DFT results

Formula, Symmetry, Theory, Density of states within about 0.4 eV of the Fermi level [states/eV per atom]
VMo, Pmmn, vdW-DF-cx, 0.871